crystal	space group	system	theory	remark	result
MnZrO3	R3c	ε_biax = +0.75% in the (0001) plane	PET-OMat-S (machine-learned potential)	-	mean atomic volume 13 A^3/atom
MnNi2Bi	P4/mmm	-	DFT-PBEsol	doubtful: it relaxed to a cell whose proportions differ from the given one's by over 8%	E_form 0.2 eV atom⁻¹
Sr3Ta2O8	R-3m	-	DFT-PBEsol	-	conduction-band effective mass 0.42 mₑ
NdPt2SiGe	I4mm	-	DFT (r2SCAN)	doubtful: the cell isn't fully relaxed	mean density of states in a window of roughly ±0.2 eV centred on E_F 1.520 states/eV per atom; spin polarisation in the vicinity of the Fermi level 58.29 %; largest local spin magnetic moment μ_spin 3.007 Bohr magnetons
TiPtSn	P63/mmc	-	PET-MAD-S 1.6 (machine-learned potential)	-	lowest q = 0 optical phonon frequency ν_opt (minus sign if imaginary) 56.83 1/cm
Zr4WN4	I4/m	-	DFT (r2SCAN)	-	E_form -1.6 eV atom⁻¹
Y9In3O2	P-3m1	-	optB88-vdW	-	mean density of states in a window of roughly ±0.4 eV centred on E_F 0.800 states/eV per atom
BaPtBiO6	P-31m	-	rSCAN	doubtful: it includes the strain energy of another functional's geometry	E − E(P312 ordering) 15.27 meV per atom